Computed values

Crystal & Space group & System & Method & Result & expt. \\
\hline
KNbO3 & Amm2 & -0.8% biaxial strain in the (010) plane & r²SCAN+D3(BJ)-ATM & lowest optical phonon frequency at Γ (imaginary shown as negative) 110.9 cm^-1; relative permittivity ε$_r$ (electronic contribution, averaged over directions) 4.966; polarization-averaged long-wavelength refractive index 2.228 & unstrained KNbO3 (Amm2): electronic permittivity = 4.69, refractive index = 2.3 \\
K$_3$HCl$_2$ & P-3m1, trigonal & - & r²SCAN & lowest optical phonon frequency at Γ (imaginary shown as negative) 68.13 cm^-1; relative permittivity ε$_r$ (electronic contribution, averaged over directions) 2.342; polarization-averaged long-wavelength refractive index 1.530; birefringence (n$_e$ − n$_o$) -0.002 & - \\